Computed values

Within SOGGA11, cubic NbO (No. 221) is found to have a density of electronic states g(E) within roughly 0.2 eV on either side of the Fermi level of 0.352 states/eV per atom.
Within PBEsol, rhombohedral CaHgSe2 (No. 166) is found to have a formation energy of -0.97 eV per atom.
Within PET-OMAD-S (machine-learned potential), monoclinic Mg2Ge2P3N (No. 5) is found to have a mean atomic volume of 18.8 A^3/atom.
Within AM05, trigonal Ga3N2As (No. 156) is found to have a mean atomic volume of 15.0 A^3/atom.